[LDA on r²SCAN+rVV10 geometries] free-standing (001) slab of polar orthorhombic (Pca21) HfO2 with 6 cation layers, polar direction [001], 1×2 periodicity, 2 each of OH⁻/H⁺ adsorbed on the positive/negative surface, 2 Hf-site Sm and 1 V_O, all per 52 Å² cell, dopants in the film's center (remark: not checked against measurements; the doped film is only metastable; sensitive to the arrangement of H; its sign can depend on which middle layer the dopants took): Δ[E_vac(+P face) − E_vac(−P face)] on doping = -1.39 eV
[PBEsol on r²SCAN+rVV10 geometries] a free-standing (001) film of 6 cation layers cut from polar orthorhombic (Pca21) HfO2, polar axis c, 1×2 cell, with 2 × (OH⁻ added on the positive face and H⁺ added on the negative face), doped with 2 Sc for Hf and 1 O vacancy per 52 Å² cell, dopants in the outermost cation layer at the polarization's negative face (remark: not checked against measurements; sensitive to the arrangement of H): Δ[E_vac(+P face) − E_vac(−P face)] on doping = 0.02 eV